According to DFT-r2SCAN, the BaZrGe₃O₉ (202̄1) surface [No. 188] (remark: may be polar) has a surface energy of 1.23 J/m2. According to DFT-r2SCAN, the Ca₂Cu₂Si (021) surface [No. 15] has a surface energy of 0.87 J/m2.